First-principles data

Within r2SCAN+rVV10 with HSE06 band edges, a film of tetragonal AlInP2 (100) [zincblende (110)] on ferroelectric orthorhombic HfO2 (110) is found to have a valence offset (film less substrate) of 3.04 eV and a conduction offset (film less substrate) of -0.816 eV. Within r2SCAN+rVV10 with HSE06 band edges, a film of tetragonal CuBSe2 (101) on rhombohedral SrCN2 (01-12) is found to have a valence offset (film less substrate) of 1.66 eV and a conduction offset (film less substrate) of -0.400 eV. a film of anosovite-type Ta3N5 (110) on kesterite-type Cu2ZnSnS4 (100) was studied in r2SCAN+rVV10 with HSE06 band edges, where its valence offset (film less substrate) equals -0.795 eV and its conduction offset (film less substrate) equals 0.111 eV. Within r2SCAN+rVV10 with HSE06 band edges, Pnma CaTiO3(100) on Cmc21 Si2N2O(110) is found to have a valence offset (film less substrate) of -0.862 eV and a conduction offset (film less substrate) of -3.59 eV.